Q: What does ωB97X-D3(BJ) give for gaseous MnCp(CO)2(PF3)⁺ (doublet, cation of: dicarbonyl(cyclopentadienyl)(trifluorophosphine)manganese)?
A: The shortest Mn–C bond length (central atom to ligand) is 1.893 Å, the longest Mn–C distance from the central atom to a ligand is 2.162 Å, the manganese–phosphorus distance is 2.181 Å, the angle between two Mn–C bonds is 102 deg, the C–Mn–Cp bond angle is 125 deg and the C–Mn–P interatomic angle is 88 deg.